Simulation summary

crystal & space group & functional & result \\
\hline
tetragonal titanium niobium molybdenum silicide (TiNbMoSi) & P4mm & PBEsol & elastic stiffness constant C13 129.3 GPa; elastic stiffness constant C33 341.4 GPa; elastic stiffness constant C44 92.51 GPa; direction-averaged Drude plasma frequency 4.470 eV; Drude ħω_p (ab-plane component) 4.667 eV; intraband plasma energy for polarisation parallel to the c axis 4.049 eV \\
tetragonal Nb-Pt compound NbPt & P4/mmm & PBEsol & elastic stiffness constant C13 186.5 GPa; elastic stiffness constant C33 435.7 GPa; elastic stiffness constant C44 168.8 GPa; direction-averaged Drude plasma frequency 6.695 eV; Drude ħω_p (ab-plane component) 6.859 eV; intraband plasma energy for polarisation parallel to the c axis 6.353 eV \\
tetragonal V-Pd-Cu compound VPd2Cu & P4/mmm & PBEsol & elastic stiffness constant C13 161.3 GPa; elastic stiffness constant C33 266.7 GPa; elastic stiffness constant C44 111.5 GPa; isotropic Poisson ratio (VRH) 0.320; vL (polycrystal) 5.500 km/s; transverse sound velocity vt of the polycrystalline aggregate 2.828 km/s \\
tetragonal Pd-Co-Ni compound Pd10CoNi & I4/mmm & PBEsol & elastic stiffness constant C13 175.1 GPa; elastic stiffness constant C33 260.6 GPa; elastic stiffness constant C44 98.19 GPa; maximum site-projected spin moment 2.130 μB; isotropic Poisson ratio (VRH) 0.343; vL (polycrystal) 5.068 km/s \\
rhombohedral SrCaPI & R3m & PBEsol & elastic stiffness constant C13 19.76 GPa; elastic stiffness constant C33 52.28 GPa; elastic stiffness constant C44 19.62 GPa; isotropic Poisson ratio (VRH) 0.245; vL (polycrystal) 4.022 km/s; transverse sound velocity vt of the polycrystalline aggregate 2.337 km/s \\
trigonal LaSnSbS6 & P312 & PBEsol & elastic stiffness constant C13 44.34 GPa; elastic stiffness constant C33 76.51 GPa; elastic stiffness constant C44 24.29 GPa; isotropic Poisson ratio (VRH) 0.363; vL (polycrystal) 4.566 km/s; transverse sound velocity vt of the polycrystalline aggregate 2.120 km/s \\
trigonal Cs2KAt3 & P-3m1 & LDA & elastic stiffness constant C13 11.66 GPa; elastic stiffness constant C33 17.20 GPa; elastic stiffness constant C44 11.39 GPa; isotropic Poisson ratio (VRH) 0.309; vL (polycrystal) 2.038 km/s; transverse sound velocity vt of the polycrystalline aggregate 1.070 km/s \\
tetragonal Mg2Hg2SeTe3 & P-4m2 & PBEsol & elastic stiffness constant C13 35.40 GPa; elastic stiffness constant C33 49.30 GPa; elastic stiffness constant C44 16.44 GPa; isotropic Poisson ratio (VRH) 0.362; vL (polycrystal) 3.128 km/s; transverse sound velocity vt of the polycrystalline aggregate 1.456 km/s \\
La2SnN & R-3m & PBEsol & elastic stiffness constant C13 60.88 GPa; elastic stiffness constant C33 139.0 GPa; elastic stiffness constant C44 41.58 GPa; direction-averaged Drude plasma frequency 3.291 eV; Drude ħω_p (ab-plane component) 3.837 eV; product of resistivity and electron mean free path, averaged over directions 23.52 10⁻¹⁶ Ω m² \\
trigonal mercury zinc sulfide (Hg3Zn5S8) & P3m1 & PBEsol & elastic stiffness constant C13 48.31 GPa; elastic stiffness constant C33 131.3 GPa; elastic stiffness constant C44 22.16 GPa; isotropic Poisson ratio (VRH) 0.339; vL (polycrystal) 4.219 km/s; transverse sound velocity vt of the polycrystalline aggregate 2.083 km/s \\
trigonal SrSbBiO6 & P312 & PBEsol & elastic stiffness constant C13 49.78 GPa; elastic stiffness constant C33 90.12 GPa; elastic stiffness constant C44 38.18 GPa; isotropic Poisson ratio (VRH) 0.296; vL (polycrystal) 4.804 km/s; transverse sound velocity vt of the polycrystalline aggregate 2.585 km/s \\
trigonal V2ZrS5Te & P3m1 & rVV10 & elastic stiffness constant C13 12.31 GPa; elastic stiffness constant C33 45.73 GPa; elastic stiffness constant C44 6.62 GPa; maximum site-projected spin moment 0.872 μB; isotropic Poisson ratio (VRH) 0.299 \\
tetragonal CaBeSi2As4 & I-4 & PBEsol & elastic stiffness constant C13 55.69 GPa; elastic stiffness constant C33 64.47 GPa; elastic stiffness constant C44 12.45 GPa; isotropic Poisson ratio (VRH) 0.438; vL (polycrystal) 4.412 km/s; transverse sound velocity vt of the polycrystalline aggregate 1.462 km/s \\
tetragonal cesium lithium mercury telluride (CsLiHgTe2) & I-4m2 & PBEsol & elastic stiffness constant C13 13.18 GPa; elastic stiffness constant C33 28.72 GPa; elastic stiffness constant C44 11.29 GPa; isotropic Poisson ratio (VRH) 0.259; vL (polycrystal) 2.451 km/s; transverse sound velocity vt of the polycrystalline aggregate 1.397 km/s \\
RhCu2In & P4/mmm & PBEsol & elastic stiffness constant C13 125.3 GPa; elastic stiffness constant C33 218.3 GPa; elastic stiffness constant C44 86.74 GPa; isotropic Poisson ratio (VRH) 0.312; vL (polycrystal) 5.039 km/s; transverse sound velocity vt of the polycrystalline aggregate 2.632 km/s \\
tetragonal CaNbNO2 & P4mm & LDA & elastic stiffness constant C13 98.56 GPa; elastic stiffness constant C33 96.34 GPa; elastic stiffness constant C44 47.05 GPa; isotropic Poisson ratio (VRH) 0.306; vL (polycrystal) 6.291 km/s; transverse sound velocity vt of the polycrystalline aggregate 3.325 km/s \\
YTeH & P-6m2 & PBEsol & elastic stiffness constant C13 42.52 GPa; elastic stiffness constant C33 155.3 GPa; elastic stiffness constant C44 69.52 GPa; isotropic Poisson ratio (VRH) 0.195; vL (polycrystal) 4.926 km/s; transverse sound velocity vt of the polycrystalline aggregate 3.032 km/s \\
rhombohedral thallium indium chloride (TlInCl3) & R3 & PBEsol & elastic stiffness constant C13 15.93 GPa; elastic stiffness constant C33 15.95 GPa; elastic stiffness constant C44 8.30 GPa; isotropic Poisson ratio (VRH) 0.386; vL (polycrystal) 2.292 km/s; transverse sound velocity vt of the polycrystalline aggregate 0.987 km/s \\
TiRuPtAl & P4mm & PBEsol & elastic stiffness constant C13 145.4 GPa; elastic stiffness constant C33 398.6 GPa; elastic stiffness constant C44 92.60 GPa; isotropic Poisson ratio (VRH) 0.325; vL (polycrystal) 5.547 km/s; transverse sound velocity vt of the polycrystalline aggregate 2.825 km/s \\
rhombohedral strontium calcium oxide (SrCaO2) & R-3m & PBEsol & elastic stiffness constant C13 60.69 GPa; elastic stiffness constant C33 192.6 GPa; elastic stiffness constant C44 70.90 GPa; isotropic Poisson ratio (VRH) 0.234; vL (polycrystal) 6.627 km/s; transverse sound velocity vt of the polycrystalline aggregate 3.906 km/s \\
rhombohedral calcium lanthanum tin oxide (CaLa2SnO6) & R3 & PBEsol & elastic stiffness constant C13 66.94 GPa; elastic stiffness constant C33 105.0 GPa; elastic stiffness constant C44 55.97 GPa; isotropic Poisson ratio (VRH) 0.287; vL (polycrystal) 5.364 km/s; transverse sound velocity vt of the polycrystalline aggregate 2.933 km/s \\
tetragonal Nb-W compound NbW3 & P4/mmm & LDA & elastic stiffness constant C13 193.7 GPa; elastic stiffness constant C33 509.9 GPa; elastic stiffness constant C44 118.3 GPa; isotropic Poisson ratio (VRH) 0.306; vL (polycrystal) 5.290 km/s; transverse sound velocity vt of the polycrystalline aggregate 2.796 km/s \\
trigonal yttrium silver telluride (YAgTe2) & P-3m1 & HSE06 & elastic stiffness constant C13 32.11 GPa; elastic stiffness constant C33 79.56 GPa; elastic stiffness constant C44 14.15 GPa; isotropic Poisson ratio (VRH) 0.336; vL (polycrystal) 3.343 km/s; transverse sound velocity vt of the polycrystalline aggregate 1.663 km/s \\
tetragonal Zr-Ti-Ru compound ZrTiRu & I4mm & PBEsol & elastic stiffness constant C13 108.7 GPa; elastic stiffness constant C33 240.7 GPa; elastic stiffness constant C44 69.41 GPa; direction-averaged Drude plasma frequency 4.331 eV; Drude ħω_p (ab-plane component) 4.851 eV; intraband plasma energy for polarisation parallel to the c axis 3.035 eV \\
tetragonal lithium strontium phosphide (LiSrP) & P4/nmm & LDA & elastic stiffness constant C13 36.18 GPa; elastic stiffness constant C33 72.83 GPa; elastic stiffness constant C44 37.59 GPa; isotropic Poisson ratio (VRH) 0.219; vL (polycrystal) 5.505 km/s; transverse sound velocity vt of the polycrystalline aggregate 3.301 km/s \\
tetragonal Mn-Ru-Zn compound MnRuZn4 & P4/mmm & PBEsol & elastic stiffness constant C13 120.0 GPa; elastic stiffness constant C33 138.1 GPa; elastic stiffness constant C44 102.5 GPa; maximum site-projected spin moment 2.656 μB; isotropic Poisson ratio (VRH) 0.327; vL (polycrystal) 4.758 km/s \\
La2NiAg & R3m & PBEsol & elastic stiffness constant C13 45.56 GPa; elastic stiffness constant C33 74.47 GPa; elastic stiffness constant C44 20.77 GPa; isotropic Poisson ratio (VRH) 0.408; vL (polycrystal) 3.089 km/s; transverse sound velocity vt of the polycrystalline aggregate 1.216 km/s \\
InSb2O4Br & P4/mmm & PBEsol & elastic stiffness constant C13 37.59 GPa; elastic stiffness constant C33 87.57 GPa; elastic stiffness constant C44 25.42 GPa; isotropic Poisson ratio (VRH) 0.285; vL (polycrystal) 4.522 km/s; transverse sound velocity vt of the polycrystalline aggregate 2.479 km/s \\
hexagonal tantalum ruthenium germanide (TaRuGe) & P-6m2 & PBEsol & elastic stiffness constant C13 106.8 GPa; elastic stiffness constant C33 422.8 GPa; elastic stiffness constant C44 69.18 GPa; direction-averaged Drude plasma frequency 5.742 eV; Drude ħω_p (ab-plane component) 5.063 eV; intraband plasma energy for polarisation parallel to the c axis 6.902 eV \\
trigonal copper indium antimonide (CuInSb) & P3m1 & PBEsol & elastic stiffness constant C13 47.91 GPa; elastic stiffness constant C33 68.72 GPa; elastic stiffness constant C44 13.59 GPa; direction-averaged Drude plasma frequency 7.809 eV; Drude ħω_p (ab-plane component) 7.556 eV; intraband plasma energy for polarisation parallel to the c axis 8.292 eV \\
hexagonal lithium tantalum oxide (LiTaO2) & P6_3/mmc & PBEsol & elastic stiffness constant C13 47.89 GPa; elastic stiffness constant C33 257.5 GPa; elastic stiffness constant C44 64.92 GPa; isotropic Poisson ratio (VRH) 0.227; vL (polycrystal) 5.799 km/s; transverse sound velocity vt of the polycrystalline aggregate 3.446 km/s \\
Li2Be2PAs & P-6m2 & PBEsol & elastic stiffness constant C13 14.36 GPa; elastic stiffness constant C33 47.46 GPa; elastic stiffness constant C44 23.80 GPa; isotropic Poisson ratio (VRH) 0.194; vL (polycrystal) 6.454 km/s; transverse sound velocity vt of the polycrystalline aggregate 3.979 km/s \\